Relaxed structures from a DFT study of Al on Hf's site next to W on Hf's site in HfZrO4 (Pc)

They can include metastable forms and reference structures, such as a clean host or a free molecule. Learned potentials proposed many of the starting structures, and made any amorphous part.

A periodic cell (AlHf22O96WZr24, charge -1, net moment 2 μB), relaxed in DD-r2SCAN (20.5% exact exchange):
144
Lattice="-5.2573 -10.0683 5.0593 -5.2122 5.0342 -10.1186 5.2723 -5.0342 -10.1186" pbc="T T T"
Zr -0.101 -1.24 -17.635
O -1.545 -5.053 -16.56
O -1.351 0.124 -16.4
O -0.642 -2.34 -15.84
W -2.382 -6.169 -15.156
Hf -2.362 -1.244 -15.154
Al 0.379 -3.723 -15.021
O -1.102 -4.762 -14.076
O -3.781 -5.243 -13.93
O -3.775 -0.199 -13.925
O -1.144 0.175 -13.9
O -1.879 -7.15 -13.437
O -4.509 -2.881 -13.376
O 0.726 -2.861 -13.378
O -4.511 -7.909 -13.334
O -1.905 -2.135 -13.316
Zr -0.104 -6.134 -12.733
Zr -2.725 -3.863 -12.688
Zr -2.732 -8.869 -12.642
Zr -5.364 -6.215 -12.634
Zr 2.513 -3.845 -12.632
Zr -0.102 -1.19 -12.627
Zr -2.735 1.161 -12.65
O -3.988 -10.248 -11.356
O -1.379 -9.882 -11.368
O -3.984 -5.214 -11.384
O 1.253 -5.222 -11.38
O 3.874 -4.85 -11.353
O -1.353 -4.836 -11.437
O -3.988 -0.196 -11.369
O -1.374 0.191 -11.357
O -0.697 -7.214 -10.89
O -5.931 -2.192 -10.867
O -3.308 -7.876 -10.832
O -5.937 -7.233 -10.83
O -3.294 -2.859 -10.831
O 1.925 -2.843 -10.831
O -0.677 -2.173 -10.804
O -3.307 2.187 -10.848
Hf -2.426 -11.238 -10.101
Hf -5.038 -8.9 -10.102
Hf 0.188 -8.875 -10.123
Hf -2.405 -6.194 -10.143
Hf 2.836 -6.211 -10.099
Hf 0.213 -3.862 -10.118
Hf -5.036 -3.85 -10.107
Hf -2.421 -1.172 -10.102
Hf -5.034 1.163 -10.123
O -3.793 -5.224 -8.863
O 1.451 -5.213 -8.859
O -1.176 -4.85 -8.887
O -6.408 0.194 -8.882
O -3.789 -10.242 -8.84
O -1.173 -9.873 -8.848
O -6.404 -4.867 -8.848
O 4.079 -4.87 -8.82
O -3.794 -0.188 -8.823
O -1.177 0.182 -8.834
O -7.135 -2.197 -8.376
O -1.908 -12.22 -8.292
O -4.529 -7.902 -8.304
O 0.698 -7.893 -8.322
O -7.144 -7.214 -8.306
O -1.909 -7.194 -8.333
O 3.337 -7.205 -8.291
O -4.532 -2.864 -8.314
O 0.721 -2.876 -8.298
O -1.901 -2.17 -8.306
O -4.516 2.183 -8.35
Zr -0.132 -11.243 -7.572
Zr -2.752 -8.875 -7.577
Zr 2.479 -8.911 -7.574
Zr -5.38 -6.215 -7.572
Zr -0.134 -6.208 -7.588
Zr 2.499 -3.875 -7.565
Zr -2.776 -3.847 -7.596
Zr -0.144 -1.187 -7.568
Zr -7.985 -3.812 -7.541
Zr -5.394 -1.142 -7.53
Zr -2.815 1.187 -7.515
O 1.181 -10.258 -6.294
O -4.009 -10.249 -6.298
O -1.405 -9.88 -6.303
O -9.256 -5.209 -6.286
O -4.011 -5.203 -6.313
O 1.234 -5.224 -6.32
O -6.639 -4.871 -6.301
O -1.395 -4.841 -6.329
O -1.422 0.173 -6.296
O -4.145 -0.06 -6.242
O -0.723 -12.258 -5.758
O -3.335 -7.872 -5.772
O 1.897 -7.896 -5.77
O -0.717 -7.218 -5.787
O 1.925 -2.852 -5.764
O -3.359 -2.801 -5.805
O -6.002 -2.228 -5.785
O -0.714 -2.183 -5.757
O -5.946 -7.216 -5.746
O -8.587 -2.821 -5.744
O -3.355 2.192 -5.702
Hf 0.172 -8.905 -5.058
Hf -2.44 -6.195 -5.061
Hf -5.071 -3.855 -5.054
Hf 0.192 -3.864 -5.063
Hf 0.19 -13.923 -5.026
Hf -2.438 -11.239 -5.044
Hf -5.069 -8.903 -5.039
Hf -7.692 -6.215 -5.033
Hf -2.474 -1.146 -5.039
O -3.813 -10.251 -3.778
O -1.195 -9.888 -3.784
O -9.039 -5.208 -3.768
O -3.813 -5.206 -3.795
O -6.431 -4.838 -3.783
O -1.192 -4.846 -3.809
O -3.802 -0.119 -3.797
O -1.181 0.191 -3.78
O -1.919 -7.201 -3.266
O 0.7 -2.873 -3.252
O -4.531 -2.83 -3.277
O -1.92 -12.246 -3.244
O -4.542 -7.899 -3.244
O -7.179 -7.198 -3.214
O -1.929 -2.148 -3.248
Zr -2.774 -8.883 -2.513
Zr -5.401 -6.216 -2.513
Zr -0.146 -6.216 -2.539
Zr -2.774 -3.842 -2.521
Zr -0.139 -1.176 -2.513
O -4.033 -5.204 -1.258
O -1.396 -4.851 -1.275
O -4.034 -10.251 -1.236
O -1.407 -9.889 -1.244
O -3.35 -7.872 -0.723
O -5.967 -7.223 -0.701
O -3.331 -2.854 -0.702
O -0.719 -2.195 -0.72
Hf -2.45 -11.234 0.024
Hf -5.068 -8.893 0.023
Hf -2.441 -6.199 0.001
O -3.813 -10.24 1.288
O -3.83 -5.225 1.261
O -4.559 -7.899 1.816

A periodic cell (AlHf22O96WZr24, charge +1), relaxed in r2SCAN:
144
Lattice="-5.2808 -10.1022 5.078 -5.2348 5.0511 -10.1561 5.2962 -5.0511 -10.1561" pbc="T T T"
Zr -0.095 -1.265 -17.684
O -1.652 -5.146 -16.58
O -1.36 0.118 -16.458
O -0.656 -2.379 -15.926
W -2.411 -6.193 -15.248
Hf -2.376 -1.24 -15.217
Al 0.41 -3.731 -15.095
O -1.075 -4.824 -14.185
O -3.642 -5.283 -14.046
O -3.786 -0.214 -13.968
O -1.143 0.176 -13.952
O -1.923 -7.127 -13.546
O -4.524 -7.928 -13.41
O -4.522 -2.922 -13.425
O 0.732 -2.873 -13.439
O -1.898 -2.144 -13.386
Zr -0.078 -6.152 -12.794
Zr -2.747 -8.904 -12.684
Zr 2.533 -3.855 -12.682
Zr -2.707 -3.836 -12.709
Zr -0.085 -1.186 -12.675
Zr -2.746 1.17 -12.697
Zr -5.398 -6.275 -12.647
O -4.003 -5.225 -11.46
O -1.351 -4.856 -11.494
O -4.004 -10.271 -11.405
O -1.389 -9.916 -11.407
O 1.257 -5.241 -11.425
O 3.879 -4.874 -11.381
O -4.002 -0.185 -11.397
O -1.375 0.21 -11.392
O -0.716 -7.257 -10.971
O -3.341 -7.883 -10.896
O -5.976 -7.273 -10.874
O -3.309 -2.858 -10.877
O 1.944 -2.845 -10.875
O -5.958 -2.206 -10.896
O -0.686 -2.186 -10.86
O -3.338 2.238 -10.905
Hf 0.18 -8.91 -10.177
Hf -2.41 -6.216 -10.197
Hf -5.053 -3.871 -10.166
Hf 0.22 -3.864 -10.163
Hf -5.053 1.172 -10.153
Hf -2.429 -11.268 -10.14
Hf -5.059 -8.94 -10.137
Hf 2.834 -6.237 -10.147
Hf -2.417 -1.161 -10.139
O -3.796 -10.272 -8.876
O -1.171 -9.9 -8.881
O -3.813 -5.238 -8.914
O 1.455 -5.237 -8.894
O -6.443 -4.87 -8.884
O -1.182 -4.856 -8.932
O 4.1 -4.893 -8.851
O -6.423 0.202 -8.858
O -1.164 0.187 -8.862
O -3.8 -0.195 -8.843
O 0.701 -7.92 -8.356
O -1.912 -7.216 -8.389
O -4.563 -2.872 -8.35
O -7.154 -2.196 -8.357
O -4.528 2.198 -8.394
O -1.902 -12.263 -8.334
O -4.547 -7.921 -8.344
O -7.174 -7.225 -8.336
O 3.344 -7.224 -8.332
O 0.723 -2.883 -8.34
O -1.912 -2.176 -8.346
Zr -7.993 -3.888 -7.668
Zr -0.14 -11.287 -7.615
Zr -2.758 -8.899 -7.606
Zr 2.453 -8.891 -7.629
Zr -5.392 -6.24 -7.602
Zr -0.145 -6.21 -7.631
Zr -2.784 -3.86 -7.638
Zr 2.496 -3.897 -7.59
Zr -5.372 -1.158 -7.565
Zr -0.144 -1.195 -7.595
Zr -2.82 1.204 -7.542
O -4.023 -10.278 -6.315
O 1.176 -10.316 -6.274
O -1.408 -9.916 -6.321
O 1.231 -5.251 -6.336
O -4.027 -5.21 -6.337
O -9.289 -5.121 -6.314
O -1.409 -4.856 -6.348
O -6.668 -4.815 -6.314
O -4.239 0.003 -6.271
O -1.452 0.167 -6.304
O -3.413 -2.768 -5.857
O -0.694 -12.323 -5.79
O -3.351 -7.885 -5.803
O 1.905 -7.929 -5.801
O -5.966 -7.213 -5.764
O -0.725 -7.248 -5.825
O 1.923 -2.869 -5.792
O -0.724 -2.206 -5.78
O -8.538 -2.652 -5.711
O -6.024 -2.142 -5.671
O -3.364 2.224 -5.736
Hf -2.436 -11.278 -5.059
Hf -5.08 -8.922 -5.057
Hf 0.154 -8.904 -5.081
Hf -7.715 -6.219 -5.054
Hf -2.45 -6.216 -5.08
Hf -5.071 -3.874 -5.058
Hf 0.187 -3.886 -5.075
Hf 0.127 -14.004 -5.013
Hf -2.464 -1.167 -5.041
O -3.795 -10.275 -3.793
O -1.132 -9.959 -3.792
O -9.072 -5.211 -3.791
O -3.826 -5.214 -3.813
O -1.191 -4.871 -3.806
O -6.457 -4.829 -3.789
O -3.793 -0.122 -3.818
O -1.163 0.188 -3.777
O -1.928 -12.308 -3.262
O -4.553 -7.918 -3.251
O -1.911 -7.243 -3.292
O 0.704 -2.884 -3.27
O -4.547 -2.844 -3.277
O -1.927 -2.164 -3.257
O -7.21 -7.211 -3.242
Zr -2.777 -8.91 -2.51
Zr -5.422 -6.237 -2.525
Zr -0.138 -6.245 -2.537
Zr -2.775 -3.865 -2.514
Zr -0.13 -1.188 -2.508
O -4.05 -5.231 -1.253
O -4.068 -10.281 -1.237
O -1.422 -9.937 -1.24
O -1.401 -4.874 -1.247
O -3.351 -7.906 -0.694
O -5.989 -7.251 -0.708
O -3.351 -2.867 -0.696
O -0.723 -2.2 -0.718
Hf -2.474 -11.294 0.01
Hf -5.101 -8.922 0.021
Hf -2.449 -6.226 0.028
O -3.829 -10.301 1.28
O -3.845 -5.241 1.281
O -4.551 -7.932 1.84

A periodic cell (AlHf22O96WZr24, net moment 1 μB), relaxed in r2SCAN:
144
Lattice="-5.2808 -10.1022 5.078 -5.2348 5.0511 -10.1561 5.2962 -5.0511 -10.1561" pbc="T T T"
Zr -0.099 -1.251 -17.699
O -1.641 -5.17 -16.607
O -1.359 0.12 -16.46
O -0.657 -2.374 -15.925
W -2.411 -6.224 -15.235
Hf -2.373 -1.244 -15.215
Al 0.394 -3.729 -15.086
O -1.101 -4.776 -14.146
O -3.731 -5.294 -13.991
O -3.787 -0.209 -13.972
O -1.142 0.177 -13.954
O -1.922 -7.12 -13.533
O -4.522 -7.931 -13.41
O -4.527 -2.909 -13.422
O 0.733 -2.867 -13.436
O -1.907 -2.139 -13.376
Zr -0.089 -6.139 -12.794
Zr -2.75 -8.906 -12.685
Zr -5.384 -6.249 -12.673
Zr -2.72 -3.865 -12.736
Zr 2.531 -3.852 -12.681
Zr -0.095 -1.189 -12.675
Zr -2.746 1.167 -12.698
O -1.356 -4.854 -11.483
O -4.006 -10.271 -11.406
O -1.392 -9.916 -11.405
O -4.002 -5.227 -11.434
O 1.256 -5.239 -11.425
O 3.886 -4.868 -11.389
O -4.008 -0.19 -11.401
O -1.382 0.201 -11.394
O -0.712 -7.252 -10.961
O -3.332 -7.888 -10.891
O -5.967 -7.267 -10.875
O -3.309 -2.861 -10.871
O 1.936 -2.847 -10.873
O -5.957 -2.203 -10.9
O -3.332 2.216 -10.897
O -0.682 -2.183 -10.85
Hf 0.182 -8.903 -10.169
Hf -2.412 -6.214 -10.191
Hf -5.053 -3.866 -10.158
Hf 0.217 -3.867 -10.16
Hf -5.057 1.169 -10.155
Hf -2.43 -11.271 -10.138
Hf -5.06 -8.931 -10.14
Hf 2.844 -6.231 -10.144
Hf -2.425 -1.171 -10.141
O -3.796 -10.273 -8.877
O -1.166 -9.905 -8.878
O -3.807 -5.244 -8.901
O 1.461 -5.233 -8.894
O -6.435 -4.878 -8.882
O -1.178 -4.861 -8.924
O 4.107 -4.884 -8.858
O -6.425 0.202 -8.872
O -1.172 0.188 -8.863
O -3.803 -0.196 -8.845
O 0.703 -7.92 -8.354
O -1.912 -7.22 -8.383
O -7.157 -2.208 -8.392
O -4.532 2.198 -8.393
O -1.908 -12.26 -8.33
O -4.548 -7.926 -8.341
O -7.175 -7.233 -8.34
O 3.345 -7.224 -8.33
O -4.559 -2.88 -8.345
O 0.723 -2.885 -8.334
O -1.912 -2.178 -8.342
Zr -0.13 -11.287 -7.603
Zr -2.759 -8.903 -7.605
Zr 2.468 -8.911 -7.612
Zr -5.397 -6.239 -7.603
Zr -0.138 -6.218 -7.623
Zr -8.005 -3.861 -7.624
Zr -2.784 -3.862 -7.633
Zr 2.507 -3.889 -7.594
Zr -5.389 -1.162 -7.56
Zr -0.147 -1.193 -7.597
Zr -2.827 1.2 -7.543
O -4.029 -10.28 -6.317
O 1.166 -10.295 -6.284
O -1.417 -9.915 -6.32
O -9.295 -5.178 -6.312
O -4.026 -5.218 -6.333
O 1.235 -5.247 -6.338
O -6.668 -4.863 -6.321
O -1.406 -4.857 -6.347
O -4.232 -0.01 -6.265
O -1.453 0.165 -6.31
O -0.723 -12.314 -5.785
O -3.35 -7.89 -5.797
O 1.908 -7.926 -5.791
O -5.969 -7.231 -5.764
O -0.722 -7.248 -5.817
O 1.929 -2.864 -5.788
O -3.399 -2.782 -5.847
O -8.601 -2.735 -5.802
O -0.722 -2.201 -5.776
O -6.035 -2.208 -5.737
O -3.367 2.219 -5.731
Hf -2.446 -11.277 -5.062
Hf -5.087 -8.929 -5.058
Hf 0.161 -8.92 -5.074
Hf -7.72 -6.232 -5.056
Hf -2.448 -6.218 -5.079
Hf -5.08 -3.878 -5.067
Hf 0.191 -3.883 -5.079
Hf 0.165 -13.98 -5.041
Hf -2.474 -1.163 -5.046
O -3.814 -10.282 -3.791
O -1.17 -9.936 -3.794
O -9.071 -5.217 -3.79
O -3.826 -5.219 -3.807
O -1.192 -4.865 -3.811
O -6.46 -4.832 -3.789
O -3.805 -0.117 -3.818
O -1.173 0.189 -3.786
O -1.928 -12.295 -3.259
O -4.559 -7.921 -3.256
O -1.92 -7.234 -3.285
O 0.7 -2.886 -3.268
O -4.559 -2.836 -3.287
O -1.938 -2.159 -3.259
O -7.212 -7.215 -3.236
Zr -2.782 -8.912 -2.518
Zr -5.424 -6.237 -2.524
Zr -0.142 -6.242 -2.541
Zr -2.784 -3.859 -2.519
Zr -0.133 -1.185 -2.518
O -4.057 -5.223 -1.253
O -1.408 -4.87 -1.256
O -4.064 -10.283 -1.238
O -1.417 -9.928 -1.244
O -3.359 -7.898 -0.714
O -5.994 -7.254 -0.711
O -3.351 -2.86 -0.7
O -0.724 -2.204 -0.722
Hf -2.463 -11.283 0.013
Hf -5.096 -8.922 0.019
Hf -2.451 -6.225 0.017
O -3.827 -10.292 1.285
O -3.839 -5.241 1.281
O -4.569 -7.929 1.815

A periodic cell (AlHf22O96WZr24, charge -1, net moment 2 μB), relaxed in r2SCAN:
144
Lattice="-5.2808 -10.1022 5.078 -5.2348 5.0511 -10.1561 5.2962 -5.0511 -10.1561" pbc="T T T"
Zr -0.099 -1.244 -17.702
O -1.559 -5.075 -16.619
O -1.359 0.126 -16.457
O -0.647 -2.351 -15.901
W -2.394 -6.192 -15.213
Hf -2.368 -1.25 -15.213
Al 0.385 -3.737 -15.083
O -1.103 -4.776 -14.129
O -3.796 -5.268 -13.981
O -3.786 -0.203 -13.976
O -1.143 0.177 -13.95
O -1.889 -7.173 -13.491
O -4.535 -7.938 -13.383
O -4.532 -2.895 -13.426
O 0.728 -2.873 -13.43
O -1.914 -2.143 -13.369
Zr -0.102 -6.155 -12.784
Zr -2.744 -8.898 -12.691
Zr -5.388 -6.236 -12.682
Zr -2.735 -3.879 -12.741
Zr 2.528 -3.858 -12.68
Zr -0.1 -1.195 -12.676
Zr -2.745 1.164 -12.699
O -1.361 -4.853 -11.477
O -4.009 -10.281 -11.394
O -1.388 -9.915 -11.407
O -4.004 -5.232 -11.423
O 1.256 -5.241 -11.42
O 3.888 -4.867 -11.391
O -4.008 -0.197 -11.407
O -1.383 0.192 -11.395
O -3.323 -7.899 -10.869
O -5.963 -7.26 -10.867
O -0.7 -7.242 -10.93
O -3.308 -2.866 -10.87
O 1.934 -2.85 -10.869
O -5.956 -2.202 -10.906
O -3.321 2.197 -10.886
O -0.68 -2.184 -10.843
Hf 0.19 -8.905 -10.163
Hf -2.414 -6.215 -10.184
Hf 0.215 -3.875 -10.158
Hf -5.055 1.168 -10.163
Hf -2.435 -11.274 -10.141
Hf -5.06 -8.929 -10.142
Hf 2.85 -6.232 -10.139
Hf -5.056 -3.863 -10.148
Hf -2.43 -1.177 -10.141
O -3.8 -10.278 -8.872
O -1.173 -9.903 -8.881
O -3.805 -5.245 -8.896
O 1.463 -5.233 -8.893
O -6.427 -4.881 -8.88
O -1.177 -4.864 -8.921
O 4.102 -4.884 -8.851
O -3.804 -0.193 -8.853
O -6.43 0.198 -8.912
O -1.176 0.186 -8.865
O 0.698 -7.922 -8.354
O -1.921 -7.215 -8.366
O -7.169 -2.202 -8.408
O -4.539 2.188 -8.383
O -1.919 -12.259 -8.324
O -4.553 -7.931 -8.334
O -7.178 -7.236 -8.337
O 3.349 -7.227 -8.325
O -4.556 -2.876 -8.347
O 0.721 -2.888 -8.33
O -1.912 -2.175 -8.337
Zr -0.132 -11.28 -7.604
Zr -2.763 -8.904 -7.607
Zr 2.491 -8.939 -7.605
Zr -5.402 -6.236 -7.602
Zr -0.134 -6.228 -7.619
Zr -2.787 -3.86 -7.629
Zr 2.512 -3.889 -7.595
Zr -8.018 -3.824 -7.571
Zr -0.143 -1.192 -7.598
Zr -5.413 -1.146 -7.56
Zr -2.825 1.192 -7.546
O -4.03 -10.284 -6.317
O 1.18 -10.294 -6.313
O -1.415 -9.912 -6.323
O -9.3 -5.226 -6.304
O -4.031 -5.22 -6.333
O 1.236 -5.242 -6.341
O -6.671 -4.887 -6.321
O -1.404 -4.855 -6.349
O -4.177 -0.049 -6.261
O -1.434 0.173 -6.314
O -0.726 -12.303 -5.777
O -3.35 -7.895 -5.792
O 1.905 -7.921 -5.789
O -5.972 -7.243 -5.764
O -0.72 -7.245 -5.808
O 1.934 -2.859 -5.784
O -8.623 -2.829 -5.757
O -3.377 -2.803 -5.829
O -6.028 -2.237 -5.803
O -0.717 -2.194 -5.776
O -3.369 2.206 -5.725
Hf -2.447 -11.277 -5.065
Hf -5.09 -8.933 -5.059
Hf 0.172 -8.934 -5.079
Hf -7.724 -6.236 -5.054
Hf -2.449 -6.216 -5.083
Hf -5.092 -3.869 -5.074
Hf 0.194 -3.878 -5.084
Hf -2.481 -1.153 -5.058
Hf 0.192 -13.97 -5.045
O -3.825 -10.289 -3.791
O -1.197 -9.918 -3.798
O -9.074 -5.229 -3.78
O -3.824 -5.226 -3.808
O -6.455 -4.851 -3.796
O -1.192 -4.86 -3.822
O -3.813 -0.123 -3.812
O -1.18 0.194 -3.792
O -1.933 -12.286 -3.257
O -4.565 -7.927 -3.256
O -1.93 -7.224 -3.28
O 0.7 -2.885 -3.265
O -4.554 -2.842 -3.289
O -1.94 -2.154 -3.261
O -7.213 -7.22 -3.228
Zr -0.144 -6.238 -2.551
Zr -2.785 -8.912 -2.524
Zr -5.423 -6.236 -2.525
Zr -2.785 -3.856 -2.532
Zr -0.136 -1.18 -2.524
O -4.054 -5.222 -1.26
O -1.405 -4.867 -1.276
O -4.056 -10.285 -1.236
O -1.417 -9.922 -1.245
O -3.364 -7.895 -0.723
O -5.993 -7.25 -0.702
O -3.347 -2.86 -0.703
O -0.723 -2.206 -0.722
Hf -2.46 -11.272 0.023
Hf -5.09 -8.922 0.022
Hf -2.45 -6.22 0
O -3.824 -10.276 1.296
O -3.842 -5.245 1.267
O -4.581 -7.926 1.823
